| crystal | space group | system | method | remark | result |
|---|---|---|---|---|---|
| zincblende gallium(III) arsenide | F-43m | (V_As + Si_As) complex, charge 0, C1 symmetry, local vibrational mode: the 3rd highest of 3, mainly a stretch of Ga-Si | r²SCAN | - | harmonic vibrational frequency shift on substituting ³⁰Si for the defect's ²⁸Si -8.5 cm^-1 |
| ordered Hf0.5Zr0.5O2 | Pc | (Si_Hf + N_O) complex, polar orthorhombic phase, Hf and Zr in alternate (001) planes, charge +3, at a 3-fold site of O, C1 symmetry, local vibrational mode: the 2nd highest of 2 | r²SCAN | its lab check passed, but had no case like this | harmonic vibrational frequency shift on substituting ³⁰Si for the defect's ²⁸Si -9.1 cm^-1; harmonic isotopic shift on replacing ¹⁶O with ¹⁸O at a site 1.69 Å from the defect's Si -16.4 cm^-1 |
| zincblende gallium antimonide | F-43m | (H_i + Zn_Ga) complex, charge 0, C3v symmetry, local vibrational mode: the highest of 2, mainly a stretch of Sb-H | r²SCAN | rough, as the stretch pulls hard on its neighbours | H→D isotope shift of the defect's harmonic vibrational frequency -555.7 cm^-1; ν(H)/ν(D) (harmonic, H → D at the defect) 1.410 |
| hexagonal La2O3 | P-3m1 | Y on La's site next to interstitial H, charge +1, C1 symmetry, local vibrational mode: the highest of 3, mainly a stretch of O-H | r²SCAN | rough, as the stretch pulls hard on its neighbours | H→D isotope shift of the defect's harmonic vibrational frequency -915.5 cm^-1; ν(H)/ν(D) (harmonic, H → D at the defect) 1.371; harmonic isotopic shift on replacing ¹⁶O with ¹⁸O at a site 0.98 Å from the defect's H -11.8 cm^-1 |
| zinc-blende AlAs | F-43m | interstitial H next to interstitial H, charge 0, nearly D2d symmetry, local vibrational mode: the 2nd highest of 3, mainly a rattling of the whole H2 molecule, 2-fold degenerate | r²SCAN | - | deuterium isotope shift of the vibrational frequency in the harmonic approximation (both defect H atoms replaced by D) -200.9 cm^-1; harmonic H/D frequency ratio with both H atoms of the defect replaced by D 1.401 |
| zinc-blende InP | F-43m | Mg on In's site next to P on In's site, charge 0, C1 symmetry, local vibrational mode: the 5th highest of 12 found about its light atoms, mostly of atoms other than the defect's P and Mg, in a phonon gap | r²SCAN | its lab check passed, but had no case like this; further local modes may be missing | Δω_harm (²⁴Mg → ²⁶Mg at the defect Mg) -0.4 cm^-1 |
| 2H-tungsten disulphide | - | (H_i + Cl_S) complex, 2H polytype, at the measured lattice, charge -1, Cs symmetry, local vibrational mode: the 2nd highest of 5 | r²SCAN | - | H→D isotope shift of the defect's harmonic vibrational frequency -388.8 cm^-1; ν(H)/ν(D) (harmonic, H → D at the defect) 1.407 |
| monoclinic zirconium oxide | P2_1/c | (Y_Zr + C_O) complex, charge +2, at a 3-fold site of O, C1 symmetry, local vibrational mode: the 2nd highest of 2, mainly a stretch of O-C | r²SCAN | its lab check passed, but had no case like this | change in harmonic wavenumber when the defect's carbon-12 atom is replaced by carbon-13 -22.5 cm^-1; harmonic isotopic shift on replacing ¹⁶O with ¹⁸O at a site 1.41 Å from the defect's C -15.4 cm^-1 |
| anatase titania | - | (N_O + Mg_Ti) complex, charge 0, C1 symmetry, local vibrational mode: the only one, mainly a stretch of O-N | r²SCAN | its lab check passed, but had no case like this | isotopic shift in harmonic frequency on replacing the defect's ¹⁴N with ¹⁵N -17.0 cm^-1; harmonic isotopic shift on replacing ¹⁶O with ¹⁸O at a site 1.37 Å from the defect's N -29.2 cm^-1 |
| cubic gallium(III) phosphide | - | (H_i + H_i) complex, charge 0, D2d symmetry, local vibrational mode: the 3rd highest of 3, mainly a rattling of the whole H2 molecule | r²SCAN | - | deuterium isotope shift of the vibrational frequency in the harmonic approximation (both defect H atoms replaced by D) -181.2 cm^-1; harmonic H/D frequency ratio with both H atoms of the defect replaced by D 1.377 |
| orthorhombic hafnium dioxide (HfO2) | Pca2_1 | (H_i + N_O) complex, charge +2, at a 3-fold site of O, C1 symmetry, local vibrational mode: the 4th highest of 4, mainly a stretch of O-N | r²SCAN | its lab check passed, but had no case like this; may lie within the host's longitudinal optical band | isotopic shift in harmonic frequency on replacing the defect's ¹⁴N with ¹⁵N -12.1 cm^-1; harmonic isotopic shift on replacing ¹⁶O with ¹⁸O at a site 1.50 Å from the defect's N -17.3 cm^-1 |
| rutile stannic oxide | P4_2/mnm | (N_O + Ga_Sn) complex, charge +4, C1 symmetry, local vibrational mode: the 2nd highest of 4 found about its light atoms, an asymmetric O-N-O stretch | r²SCAN | its lab check passed, but had no case like this | isotopic shift in harmonic frequency on replacing the defect's ¹⁴N with ¹⁵N -25.6 cm^-1; harmonic isotopic shift on replacing ¹⁶O with ¹⁸O at a site 1.27 Å from the defect's N -15.9 cm^-1 |
| corundum (aluminium oxide) | - | (Cl_O + C_Al) complex, charge 0, C1 symmetry, local vibrational mode: the highest of 2 | r²SCAN | its lab check passed, but had no case like this | change in harmonic wavenumber when the defect's carbon-12 atom is replaced by carbon-13 -26.7 cm^-1; harmonic isotopic shift on replacing ¹⁶O with ¹⁸O at a site 1.38 Å from the defect's C -14.2 cm^-1 |
| cubic yttrium(III) oxide | Ia-3 | (Si_Y + Si_Y) complex, charge +2, C1 symmetry, local vibrational mode: the 8th highest of 8 | r²SCAN | its lab check passed, but had no case like this | vibrational isotope shift Δν in the harmonic approximation with both Si atoms of the complex changed from ²⁸Si to ³⁰Si -4.7 cm^-1 |
| wurtzite zinc(II) oxide | - | (V_Zn + Al_Zn) complex, charge -1, C1 symmetry, local vibrational mode: the highest of 7 found about its light atoms, mainly a stretch of O-Al | r²SCAN | its lab check passed, but had no case like this; the defect has a further local mode, which wasn't calculated | harmonic isotopic shift on replacing ¹⁶O with ¹⁸O at a site 1.73 Å from the defect's Al -27.9 cm^-1 |
| c-indium sesquioxide | - | (O_i + O_i) complex, charge -2, C1 symmetry, local vibrational mode: the 4th highest of 5, mostly of atoms other than the defect's O and O | r²SCAN | its lab check passed, but had no case like this | harmonic wavenumber shift Δν̃ of the doubly ¹⁸O-labeled defect relative to the ¹⁶O/¹⁶O defect -1.2 cm^-1 |